Q: What does r2SCAN give for Mg3ZnTi4O12 (space group R3)?
A: The E_f is -3.10 eV atom⁻¹.

Task: estimate the r2SCAN result for the (11-24) face of Ba-Ca-Ag compound BaCaAg4 (space group P6/mmm, no. 191).
Answer: work function Φ 2.87 eV

Task: estimate the PBEsol result for yttrium aluminum silicide (Y3AlSi5) (space group P-62m, no. 189).
Answer: total magnetic moment per atom 0.00 μB/atom

Task: estimate the r²SCAN+U result for Fe2O3 (iron sesquioxide) (space group I4_1/amd, no. 141).
Answer: maximum magnetic moment on an individual atom 3.90 μB, magnetic polarization J 0.00 T and magnetic energy difference ΔE = E_other − EFM (lowest-energy other order) -256 meV per magnetic atom
Experimentally, Fe2O3 (α, R-3c) has an ordered moment of 4.9 μB (for Fe). Experimentally, Fe2O3 (γ, Fd-3m) has a saturation magnetisation of 0.5 T (powder, single-domain recording particles).